First-principles data

slab model of the orthorhombic Pca21 Hf0.5Zr0.5O2 (011) surface (free-standing, 8 cation layers), polar c axis, alternating Hf and Zr planes, relaxed in-plane lattice parameters, as-cut areas used, clean surfaces labeled by the as-cut polarization | one-shot HSE06 on r2SCAN+rVV10 orbitals and geometries (remark: not checked against measurements; the film left that phase as it relaxed, and what it became depends on the search) | slab energy in excess of the bulk crystal divided by the total area of both surfaces 0.917 J m⁻² | ΔE vs. bulk monoclinic (P21/c) 334.2 meV per cation
monoclinic hafnium oxide, Ti-O pair (Ti(Hf)–O(i)), charge 0, at a 3-fold site of O, C1 symmetry, local vibrational mode: the only one, mainly a stretch of O-O | DFT (r2SCAN) (remark: its lab check passed, but had no case like this) | harmonic wavenumber shift Δν on substituting ¹⁸O for ¹⁶O at the defect's oxygen site -25.0 1/cm | harmonic mode shift Δν upon ¹⁸O labeling of one ¹⁶O site 1.48 Å away from the defect O -25.1 1/cm